Computed values

Ca5Zr3F22 (#18) / r2SCAN + SOC / SOC-corrected r2SCAN band gap: 6.22 eV
LaMg3As3 (R-3) / r2SCAN + SOC / SOC-corrected r2SCAN band gap: 1.41 eV